{"compound": "gas-phase dissociative electron attachment e⁻ + RhMe(CO)4 → RhMe(CO)3⁻ + CO", "method": "B2GP-PLYP-D3(BJ)//ωB97X-D3(BJ)", "remark": "not checked against measurements", "minimum energy thermochemically required for the reaction at 0 K [eV]": -0.26}
{"compound": "gas-phase dissociative electron attachment e⁻ + MnMe(CO) → Mn(CO)⁻ + CH3", "method": "PBE0-D3(BJ)//ωB97X-D3(BJ)", "remark": "not checked against measurements; a structure keeps a stray imaginary mode", "minimum energy thermochemically required for the reaction at 0 K [eV]": 1.89}
{"compound": "ReO2(NH2)⁺ + O + 2e⁻ channel in electron ionization of gaseous ReO3(NH2)", "method": "r2SCAN-D4//ωB97X-D3(BJ)", "remark": "not checked against measurements", "minimum energy thermochemically required for the reaction at 0 K [eV]": 15.01}
{"compound": "the gas-phase dissociative electron attachment e⁻ + CH2tBu → tBu + CH2⁻", "system": "parent molecule: neopentyl radical", "method": "B2GP-PLYP-D3(BJ)//ωB97X-D3(BJ)", "remark": "not checked against measurements", "minimum energy thermochemically required for the reaction at 0 K [eV]": 3.41}